Simulation summary

Sr2InNbO6 in No. 14, temperature: 300 K; r²SCAN; κ_L along a: 3.6 W m⁻¹ K⁻¹; lattice thermal conductivity κ_l in the b direction: 3.5 W m⁻¹ K⁻¹; κ_ph ∥ c: 3.6 W m⁻¹ K⁻¹
ZnNi2F6 in No. 136, temperature: 600 K; r²SCAN+U; κ_lat: 5.1 W m⁻¹ K⁻¹; lattice thermal conductivity κ_l in the absence of isotopic disorder: 5.1 W m⁻¹ K⁻¹; lattice thermal conductivity of a polycrystal with 100 nm grains: 4.3 W m⁻¹ K⁻¹; phonon thermal diffusivity: 1.5 mm²/s; C_V: 3.51 MJ/(m³ K); anharmonic linewidth/frequency (heat-capacity-weighted, %): 4.4
YP5 in P21/m, at 600 K; r²SCAN; κ_lat: 4.4 W m⁻¹ K⁻¹; lattice thermal conductivity κ_l in the absence of isotopic disorder: 4.4 W m⁻¹ K⁻¹; lattice thermal conductivity of a polycrystal with 100 nm grains: 3.2 W m⁻¹ K⁻¹; phonon thermal diffusivity: 2.3 mm²/s; C_V: 1.94 MJ/(m³ K); anharmonic linewidth/frequency (heat-capacity-weighted, %): 2.0
RhAsSe in No. 198, temperature: 600 K; r²SCAN; κ_lat: 13 W m⁻¹ K⁻¹; lattice thermal conductivity κ_l in the absence of isotopic disorder: 13 W m⁻¹ K⁻¹; lattice thermal conductivity of a polycrystal with 100 nm grains: 8.7 W m⁻¹ K⁻¹; phonon thermal diffusivity: 5.6 mm²/s; C_V: 2.29 MJ/(m³ K); anharmonic linewidth/frequency (heat-capacity-weighted, %): 0.42
CaP in P-62m, at 300 K; r²SCAN; κ_lat: 8.6 W m⁻¹ K⁻¹; lattice thermal conductivity κ_l in the absence of isotopic disorder: 8.7 W m⁻¹ K⁻¹; lattice thermal conductivity of a polycrystal with 100 nm grains: 5.9 W m⁻¹ K⁻¹; phonon thermal diffusivity: 5.5 mm²/s; C_V: 1.57 MJ/(m³ K); anharmonic linewidth/frequency (heat-capacity-weighted, %): 1.1
SmPS4 in No. 142, temperature: 600 K; r²SCAN; κ_lat: 1.1 W m⁻¹ K⁻¹; lattice thermal conductivity κ_l in the absence of isotopic disorder: 1.1 W m⁻¹ K⁻¹; lattice thermal conductivity of a polycrystal with 100 nm grains: 0.81 W m⁻¹ K⁻¹; phonon thermal diffusivity: 0.63 mm²/s; C_V: 1.68 MJ/(m³ K); anharmonic linewidth/frequency (heat-capacity-weighted, %): 5.7
Fe3Ge2O8 in No. 14, temperature: 300 K; r²SCAN+U; κ_L along a: 6.3 W m⁻¹ K⁻¹; lattice thermal conductivity κ_l in the b direction: 7.5 W m⁻¹ K⁻¹; κ_ph ∥ c: 6.2 W m⁻¹ K⁻¹
Cu2MnSiTe4 in No. 121, temperature: 300 K; r²SCAN+rVV10; κ_L along a: 6.7 W m⁻¹ K⁻¹; lattice thermal conductivity κ_l in the b direction: 6.7 W m⁻¹ K⁻¹; κ_ph ∥ c: 5.6 W m⁻¹ K⁻¹
Cu2MnGeS4 in I-42m, at 600 K; r²SCAN; κ_L along a: 3.0 W m⁻¹ K⁻¹; lattice thermal conductivity κ_l in the b direction: 3.0 W m⁻¹ K⁻¹; κ_ph ∥ c: 2.8 W m⁻¹ K⁻¹
Ba2FeSbO6 in No. 225, temperature: 300 K; r²SCAN+U; κ_lat: 7.0 W m⁻¹ K⁻¹; lattice thermal conductivity κ_l in the absence of isotopic disorder: 7.1 W m⁻¹ K⁻¹; lattice thermal conductivity of a polycrystal with 100 nm grains: 4.7 W m⁻¹ K⁻¹; phonon thermal diffusivity: 2.8 mm²/s; C_V: 2.56 MJ/(m³ K); anharmonic linewidth/frequency (heat-capacity-weighted, %): 2.0
CuWO4 in P-1, at 600 K; r²SCAN; κ_L along a: 2.6 W m⁻¹ K⁻¹; lattice thermal conductivity κ_l in the b direction: 2.4 W m⁻¹ K⁻¹; κ_ph ∥ c: 2.6 W m⁻¹ K⁻¹
BiMnO(AsO4) in P-1, at 300 K; r²SCAN+U; κ_L along a: 3.1 W m⁻¹ K⁻¹; lattice thermal conductivity κ_l in the b direction: 3.1 W m⁻¹ K⁻¹; κ_ph ∥ c: 2.7 W m⁻¹ K⁻¹
CuCd2GaTe4 in No. 121, temperature: 300 K; r²SCAN+rVV10; κ_L along a: 4.5 W m⁻¹ K⁻¹; lattice thermal conductivity κ_l in the b direction: 4.5 W m⁻¹ K⁻¹; κ_ph ∥ c: 3.8 W m⁻¹ K⁻¹
IrBiP in P21/c, at 600 K; r²SCAN; κ_L along a: 9.6 W m⁻¹ K⁻¹; lattice thermal conductivity κ_l in the b direction: 11 W m⁻¹ K⁻¹; κ_ph ∥ c: 10 W m⁻¹ K⁻¹
BaSm2PtO5 in No. 127, temperature: 300 K; r²SCAN; κ_L along a: 2.9 W m⁻¹ K⁻¹; lattice thermal conductivity κ_l in the b direction: 2.9 W m⁻¹ K⁻¹; κ_ph ∥ c: 3.7 W m⁻¹ K⁻¹
NaSr4B3N6 in No. 229, temperature: 300 K; r²SCAN; κ_lat: 3.8 W m⁻¹ K⁻¹; lattice thermal conductivity κ_l in the absence of isotopic disorder: 3.9 W m⁻¹ K⁻¹; lattice thermal conductivity of a polycrystal with 100 nm grains: 3.0 W m⁻¹ K⁻¹; phonon thermal diffusivity: 1.9 mm²/s; C_V: 2.02 MJ/(m³ K); anharmonic linewidth/frequency (heat-capacity-weighted, %): 3.6